Calculated properties

compound; space group; case; functional; remark; result
cubic La2O3; Ia-3; interstitial Ta; DD-RSH-CAM; -; shortest Ta–O bond length, q = -1 2.37 angstrom
shorted capacitor of wurtzite Al0.67Sc0.33N (0001) on Mo(110) and under Ti-ended TiN(111); -; 8 cation planes thick, ordered alloy with zigzag chains of the rarer cation, bcc Mo and rock-salt TiN strained to fit the film, abrupt single-domain model, polarized away from the top interface; RPBE on r²SCAN+rVV10 geometries; "the same calculation in HSE06 missed its lab check; the top electrode is strained by up to 5.6%"; "electron injection barrier at the electrode from which the polarization points away 0.59 eV; φBn at the interface where P points from the film into the electrode 1.29 eV; φBp at the interface where P points from the electrode into the film 2.43 eV; Schottky barrier for holes ΦBp (P toward the contact) 1.72 eV"
monoclinic zirconium dioxide; -; Ca-Ti pair (Ca_{Zr}–Ti_{Zr}), charge -1, spin 1/2, about C1 symmetry, nucleus: Ca with 7 O at 2.20 to 2.56 Å, part of the defect, 4.54 Å from the atom with the most spin; r²SCAN on HSE06 geometries; "this charge is never the stable one; the isotropic part lacks core polarization"; "a_iso for calcium-43 -3.55 MHz; anisotropic ⁴³Ca hyperfine constant b (A∥ = a + 2b) -0.83 MHz"
CHCOH/Rh(100) adsorption system; -; -; detailed balance with unit sticking on RPBE//rev-vdW-DF2; the same calculation in rev-vdW-DF2 missed its lab check on binding energies; "desorption rate constant at 200 °C, log10(k/s⁻¹) -14.1; desorption rate constant at 300 °C, log10(k/s⁻¹) -8.5; desorption rate constant at 400 °C, log10(k/s⁻¹) -4.6"
hydrogen interstitial (H_i) in amorphous In-W oxide with In:W = 14:1; -; number of atoms: 156, sample index: 2, Fermi level: CBM, reference: ½H2; r2SCAN; "a learned potential made the glass; the activation energy is too high, to judge by measurements on In-Ga-Zn oxides"; formation energy of the most stable site plus percolation barrier for migration, charge +1 -0.21 eV
amorphous indium gallium zinc oxide with an atomic ratio of In:Ga:Zn = 2:3:1; -; nearest metal to an H on metal at interstitial H (charge -1); r2SCAN; "such values missed their lab check, which had only other elements; a learned potential made the glass; some sites aren't minima in HSE06; some sites include a lasting rearrangement of the glass; most sites probably have a lower form"; "11-site mean of the magnitude of C_Q = eQV_zz/h for In-115 where the atom in question is In 275 MHz; min abs(C_Q) for ¹¹⁵In over 11 sites where that atom is In 127 MHz; largest absolute ¹¹⁵In quadrupole coupling constant C_Q among 11 sites where the atom is In 409 MHz; 1σ spread in the magnitude of C_Q(¹¹⁵In) across 11 In sites 86 MHz; magnitude of the ¹¹⁵In quadrupole coupling constant C_Q (e²qQ/h), mean of 5 sites bonded to 4 O and 1 H 290 MHz; magnitude of the ¹¹⁵In quadrupole coupling constant C_Q (e²qQ/h), mean of 6 sites bonded to 5 O and 1 H 262 MHz"
bixbyite In2O3; Ia-3; Mg on In's site next to a vacancy of In, on the In site with 6 O neighbours at a mean 2.18 Å and the In site with 6 O neighbours at a mean 2.19 Å, net spin 4 μB at charge +2 and 3 μB at charge +1; DD-r²SCAN; "the same atoms are lower as another defect; from an extrapolated curve; such barriers missed their lab check, and real ones can be far lower"; classical e⁻ capture barrier (CCD curve crossing, q_initial = +2) 0.39 eV
low-cristobalite SiO2(101) carrying 4.9 single (Q³) SiOH groups per 100 Å²; -; "reaction O-H* + InMe2(dmp) → O-InMe(dmp)* + CH4 (first ligand exchange; dmp = 3-dimethylaminopropyl), 1.63 nm² surface cell"; transition-state theory on r²SCAN+rVV10; this method missed its lab check on barriers; "log10 surface reaction rate constant (s⁻¹, from the adsorbed state, 100 °C) 5.8; log10 surface reaction rate constant (s⁻¹, from the adsorbed state, 200 °C) 7.4; log10 surface reaction rate constant (s⁻¹, from the adsorbed state, 300 °C) 8.4; log10 surface reaction rate constant (s⁻¹, from the adsorbed state, 400 °C) 9.2"
the reaction SiH2Cl2* → SiHCl2* + H* on Si-terminated tetragonal WSi2(112) precovered with 14.5 O per nm²; -; 1.24 nm² cell; RPBE//rev-vdW-DF2; "not checked against measurements; the surface itself rearranges; it may split as it lands; the layer rearranges into a higher form than its reference, and a lower one may exist; an adsorbed state may be short-lived; the layer rearranges into a lower form than its reference; the layer has a lower arrangement that the search missed; may include a further rebuilding of the surface"; reaction energy with each species adsorbed separately 0.96 eV
the reaction HCl* → Cl* + H* on Si-terminated MnP-type RhSi(011) (axes b < a < c) precovered with 8.8 Cl per nm²; -; 1.58 nm² cell; RPBE//rev-vdW-DF2; the saddle has no imaginary mode on a rigid slab; ETS − E(separately adsorbed products) 0.97 eV
gas-phase reaction MoCp2 + SiF(OH)(OSiH3)2 → MoH(OSiF(OSiH3)2)Cp2; -; "second reactant: a molecular model of a silanol beside a fluoride; surface modeled: silica"; r²SCAN-D4//ωB97X-D3(BJ); not checked against measurements; 298 K activation enthalpy for the triplet channel measured from the separated-reactant asymptote 42.6 kJ mol⁻¹
substrate-free ultrathin HfO2 film (polar orthorhombic Pmn21 parent phase, (010) orientation, 6 cation layers); -; indices for (a, b, c) = (3.4, 5.1, 3.8) Å, 2 H2O(ads) per 26 Å² on each side; LDA on r²SCAN+rVV10 geometries; not checked against measurements; "formation energy relative to monoclinic P21/c bulk and gas-phase H2O at 0 K -2.4 meV per cation; parent-crystal ΔE vs. bulk monoclinic (P21/c) 101.0 meV per cation"
decomposition of SiHCl3* to SiHCl2* + Cl* over silicon-terminated TaSi2(10-12) with preadsorbed fluorine (15.7 atoms/nm²); -; 1.53 nm² surface supercell; rev-vdW-DF2; "the layer has a lower arrangement that the search missed; the surface itself rearranges; counts from the reactant's rearranged layer; the top may be too high, as its layer is in a higher form than the reactant's; the search may have missed a lower arrangement of the layer; may include a further rebuilding of the surface; further bonds break past the saddle"; "Si-Cl bond length in the transition state (breaking bond) 2.71 angstrom; imaginary frequency of the transition state (magnitude, rigid slab) 81 cm-1; net adsorbate charge at the transition state from Bader analysis -0.58 e; ΔZPE‡ (forward) -0.08 eV"
rock salt Al0.67Sc0.33N with Hf on 8.33% of the cation sites and C on 8.33% of the anion sites; -; stress-free, one quasi-random Al28Sc16Hf4C4N44 cell; HSE06 on r²SCAN+rVV10 geometries; the same calculation in r2SCAN+rVV10 missed its lab check; total energy difference with respect to the wurtzite phase 90.0 meV per formula unit
SiH3CH3* → SiH2CH3* + H* step on Ni/Si-terminated NiSi(111) carrying 1.9 preadsorbed N,N'-dimethylacetamidinate (Me-amd) ligands per nm²; -; 1.54 nm² cell, Me-amd: N,N'-dimethylacetamidinate; r²SCAN+rVV10//rev-vdW-DF2; "the same calculation in rev-vdW-DF2 missed its lab check on clean surfaces' barriers; the layer rearranges into a higher form than its reference, and a lower one may exist; the search may have missed a lower arrangement of the layer"; ETS − E(separately adsorbed products) 1.51 eV
niobium monocarbide; No. 225; vacancy-mediated migration of Ta, Nb-site substitutional–vacancy pair, vacancy also on the Nb site; optB86b-vdW on r²SCAN geometries; not checked against measurements; Eb(solute–vacancy), with Eb > 0 for attraction 0.04 eV